1. monoclinic KO3Cl (space group P21/m), (010) surface, 11.2 Å film: PBE+D3 ionization potential 6.77 eV
2. ZnBi (space group Pbca), (001) surface, 8.2 Å film: LDA surface energy per unit area 0.29 J/m²
3. trigonal ordered W$_{0.5}$Mo$_{0.5}$Se$_{1.5}$Te$_{0.5}$ (space group P3m1, trigonal), Se$_{W}$[0], supercell size: 24 atoms: rev-vdW-DF2 average outward breathing displacement of the defect's nearest neighbours 0.196 Å, maximum host-atom displacement 0.367 Å
4. monoclinic silicon dioxide (space group C2, monoclinic), As$_{O}$ (site 5 of 5), 1 of 24 replaced: HSE06 calculated gap between the highest occupied and lowest unoccupied levels 2.578 eV, net μ$_{spin}$ per cell 1 μ_B, maximum site-projected spin moment 0.409 μ_B
5. rhombohedral thallous oxide (space group R$\bar{3}$m, rhombohedral), freestanding sheet, 2 layers thick: PBE+D3 calculated energy gap 1.02 eV
6. cubic boron antimonide (space group F$\bar{4}$3m, cubic): HSE06+D3(BJ)-ATM calculated largest gap near E$_F$ 1.225 eV, calculated gap between the highest occupied and lowest unoccupied levels 1.225 eV
7. CsCl-type ScAl: LDA mean density of states in a window of roughly ±0.4 eV centred on E$_F$ 0.501 states/eV per atom
8. Hf2N2ClBr (space group R3m), neutral Hf vacancy (site 2 of 2), 24-atom cell: vdW-DF-C09 net μ$_{spin}$ per cell 2 μ_B, maximum site-projected spin moment 0.411 μ_B
9. orthorhombic ordered Ga$_{0.5}$Al$_{0.5}$P$_{0.75}$As$_{0.25}$ (space group Amm2, orthorhombic), V$_{As}$[0], relative to the pure elements, supercell of 32 atoms: PBE (remark: doubtful: it includes the strain energy of another functional's geometry) formation enthalpy 2.95 eV
10. orthorhombic CoPt$_2$Cu (space group Pmmm, orthorhombic): PBE mean density of states in a window of roughly ±0.4 eV centred on E$_F$ 0.963 states/eV per atom, spin polarisation in the vicinity of the Fermi level -50.02 %, maximum site-projected spin moment 2.002 μ_B
11. tetragonal ordered BaZr$_{0.5}$Hf$_{0.5}$O$_3$ (space group P4/mmm, tetragonal): PBE mean atomic volume 15.0 Å³ per atom
12. InGa4AlN6 (space group Cm), C substituting for N (site 3 of 4), 1 in 18: PBE (remark: doubtful: the moment doesn't fit the electron count, so bands are partly filled on this k-mesh) net μ$_{spin}$ per cell 0.782 μ_B, maximum site-projected spin moment 0.200 μ_B
13. monoclinic Bi$_4$Sb$_2$Te$_9$ (space group C2/m, monoclinic): PBE+D3(BJ) mean atomic volume 33.0 Å³ per atom
14. Ga4AlP5 (space group Cm), neutral P interstitial, 30-atom cell: PBEsol net μ$_{spin}$ per cell 0.951 μ_B, maximum site-projected spin moment 0.114 μ_B
15. trigonal MgZn$_2$Te$_3$ (space group P3m1, trigonal): PBEsol calculated largest gap near E$_F$ 1.304 eV, calculated gap between the highest occupied and lowest unoccupied levels 1.304 eV
16. ordered MoTe$_{1.5}$Se$_{0.5}$, freestanding sheet: PBE (remark: doubtful) E$_{vac}$ − E$_F$ 4.39 eV
17. HfSeS (space group P2/m): SevenNet-l3i5+D3(BJ) (machine-learned potential) mixing energy relative to HfS$_2$ and HfSe$_2$ in the P$\bar{3}$m1 structure 6.899 meV/atom
18. orthorhombic YHfC$_4$ (space group Pmmm, orthorhombic), Ca$_{Y}$, doped with 16.7% calcium: PBEsol unit-cell parameter a 2.723 Å, lattice parameter b 3.627 Å, c-axis length 6.148 Å, mean dopant-site bond length (CN = 14) 2.788 Å, per-atom volume change ΔV/V$_0$ 0.334 %
19. HfNCl (space group Pmmn), neutral Cl vacancy, 24-atom cell: PBE0@PBE calculated largest gap near E$_F$ 1.993 eV, calculated gap between the highest occupied and lowest unoccupied levels 1.614 eV, net μ$_{spin}$ per cell 1 μ_B, maximum site-projected spin moment 0.120 μ_B [experiment: undoped HfNCl (β, R-3m): band gap 3.5 eV (indirect, approximate)]
20. Sc2Pt (space group Pnma), (001) surface, 8.3 Å film: PBE calculated energy gap 0.00 eV
21. rhombohedral manganese phosphorus triselenide (space group R$\bar{3}$, rhombohedral), freestanding sheet, 1-layer slab: rev-vdW-DF2 (remark: not the ground state) formation energy from the elements -0.14 eV per atom
22. trigonal HfTa$_2$C$_3$ (space group P$\bar{3}$m1, trigonal): PET-MAD-S 1.6 (machine-learned potential) stiffness matrix element C44 202.3 GPa
23. In (space group Im-3m), (001) surface, 7.6 Å film: PBE E$_{vac}$ − E$_F$ 3.87 eV [experiment: In (I4/mmm): work function 4.1 eV (approximate)]
24. monoclinic Hg$_2$P$_3$Cl (001) (space group C2/c, monoclinic), thickness t = 15.0 Å: PBE+D3 E$_{vac}$ − E$_F$ 5.34 eV
25. hexagonal Si$_5$C (space group P$\bar{6}$m2, hexagonal): SCAN mean density of states in a window of roughly ±0.4 eV centred on E$_F$ 0.102 states/eV per atom
26. cubic tantalum metal (space group Im$\bar{3}$m, cubic): PBE unit-cell parameter a 3.320 Å, theoretical density 16.42 g/cc, average nearest-neighbor distance 2.875 Å, avg. distance from Ta to its 8 NNs 2.875 Å [experiment: a = 3.3 Å (cubic), density 16500 kg/m³ (293 K)]
27. cubic RuTeSe (space group P2$_1$3, cubic): PET-OMat-S (machine-learned potential) highest Gamma-point phonon wavenumber of the calculated cell 240.9 cm⁻¹, mixing energy relative to RuTe$_2$ and RuSe$_2$ in the Pa$\bar{3}$ structure 7.251 meV/atom
28. HfZrS2Se2 (space group Cm): HSE06@PBE calculated energy gap 1.28 eV
29. HfSTe (space group P3m1), neutral S vacancy, 27-atom cell, from the pure elements: PBE+D3(BJ) formation enthalpy 4.51 eV
30. orthorhombic magnesium silicon nitride (010) (space group Pna2$_1$, orthorhombic), thickness t = 9.7 Å: r2SCAN electron affinity (EA) 2.20 eV
31. Hg2Zn3S4Se (space group Cm): PBEsol unit-cell parameter a 6.864 Å, lattice parameter b 3.963 Å, c-axis length 16.51 Å
32. wurtzite cadmium(II) oxide (10$\bar{1}$0) (space group P6$_3$mc, hexagonal), thickness t = 12.4 Å: LDA surface energy per unit area 0.96 J/m² [experiment: CdO (Fm-3m): mean surface energy 0.5 J/m² (rough surface enthalpy from heat of dissolution of powder, heat of solution calorimetry)]